{"formula": "C on O's site in a stack of amorphous HfO2 between W(110) electrodes with 6.2 more O per nm²", "case": "1.0 Å from the electrode's outer plane at interface 1, at a site bonded to 1 Hf + 2 W, 8.8×10¹³ per cm²", "xc": "LAK", "remark": "one site in one model; not checked against measurements", "formation energy at the electrode's Fermi level (against graphite and O2 molecules) [eV]": 4.39}
{"formula": "La on Zr's site in a stack of amorphous ZrO2 between TiN(001) electrodes with 5.2 more O per nm²", "case": "8.9 Å from the electrode's outer plane at interface 1, in the amorphous ZrO2, at a site bonded to 6 O, 8.6×10¹³ per cm²", "xc": "DFT-r2SCAN", "remark": "one site in one model; includes a wider rearrangement of the stack; not checked against measurements", "formation energy at the electrode's Fermi level (against double hcp La and hcp Zr) [eV]": 0.49}